First-principles data

Q: What does r²SCAN+rVV10 give for the (105) surface of Ba5Se4S [Immm] (ending in Ba5Se4S over Ba5Se4S, from the bulk band edges)?
A: The ionization potential is 4.62 eV.

Task: estimate the HSE06 result for the triclinic C₁₀H₁₂CdN₄O₄(01-1) surface [P-1] (outermost layer H, subsurface N, H, H, CNH (out of CONH), C, H, 2 C (out of C₃O), 2 H, C₃O, CON (out of CONH), H and N, from the bulk band edges).
Answer: ionization potential 5.82 eV

Q: What does r2SCAN give for the triclinic Rb₂Cu(H₂P₂O₇)₂·2H₂O(001) surface [P-1] (outermost layer O, subsurface H, from the bulk band edges)?
A: The ionization potential is 6.15 eV.

Q: What does r2SCAN give for the cubic Bi13 O20(110) surface [I23] (outermost layer half a plane of Bi, subsurface 3 O, from the bulk band edges)?
A: The ionization potential is 4.95 eV.